First-principles data

When an O atom (bonded to 1 In, 1 Ga and 1 Zn; 2.68 Å from the defect) at an O vacancy holding two H (charge +2; as one H on metal and a hydroxyl; the missing O was bonded to 2 Ga and 2 Zn; nearest metals Ga at 1.8 Å, Ga at 1.9 Å, Zn at 2.6 Å, Zn at 3.4 Å and Zn at 3.6 Å) in InGaZnO4 (amorphous, low density, 5.24 g/cm³) is calculated with DFT-r2SCAN (remark: not checked against measurements; a learned potential made the glass; includes a lasting rearrangement of the glass; without the cell's charged background, about 0.2 eV higher per unit of positive charge; with the core hole its sign may differ), the initial-state O 1s binding-energy shift (relative to its element's mean in the defect-free film) is 0.41 eV and the initial-state O 1s binding-energy shift (relative to the same atom without the defect) is 0.34 eV.